First-principles data

According to ωB97M-V//ωB97X-D3(BJ), the gas-phase dissociative ionization e⁻ + BCl3(NCMe) → BCl2(NCMe) + Cl⁺ + 2 e⁻ (NCMe: acetonitrile) (remark: not checked against measurements) has a thermochemical threshold at 0 K of 16.67 eV.
At the r²SCAN ΔSCF level, a Ge dopant on a Si site (Ge$_\text{Si}$) in β-Si$_{3}$N$_{4}$ (charge -2, atom: N with 2 Si at 1.69 Å and 1 Ge at 2.01 Å, 1.8 Å from the defect) (remark: such values missed their lab check) shows a N 1s BE shift referenced to the same crystallographic site in the pristine host of -2.12 eV, a ΔE$_{B}$(N 1s) relative to the perfect-crystal N site average of -2.02 eV, a N 1s BE shift due to initial-state effects, relative to the same lattice site in the pristine bulk of -1.77 eV and a screening contribution to the N 1s binding-energy shift with respect to the corresponding site in the pristine crystal of -0.35 eV.